r2SCAN run on MgCrNb2O6 [R3] finished: site magnetic moment (max.) = 2.39 μB, magnetisation μ_0M = 0.00 T
r2SCAN run on CoO2 [Pnma] finished: site magnetic moment (max.) = 0.62 μB, magnetisation μ_0M = 0.00 T, magnitude of the spin polarization at the Fermi level = 0.0 %, ferromagnetic stabilization energy relative to the lowest competing magnetic order = -12 meV per magnetic atom
r2SCAN+U+rVV10 run on Fe5O3Br9 [Cm] finished: site magnetic moment (max.) = 3.50 μB, magnetisation μ_0M = 0.00 T, ferromagnetic stabilization energy relative to the lowest competing magnetic order = -254 meV per magnetic atom
r2SCAN run on RbCoMn2O4 [I-4] finished: site magnetic moment (max.) = 3.93 μB, magnetisation μ_0M = 0.64 T, ferromagnetic stabilization energy relative to the lowest competing magnetic order = -122 meV per magnetic atom